Calculated properties

Task: estimate the r²SCAN result for near-interfacial In-site Ge in a heterostructure of amorphous Al$_{2}$O$_{3}$ on bixbyite-phase In$_{2}$O$_{3}$(001) (depth into In$_{2}$O$_{3}$ (bixbyite) from interface 1: 3.7 Å) (remark: one site in one model; shallow levels aren't counted).
Answer: stable charge across the gap of bixbyite In2O3 1 e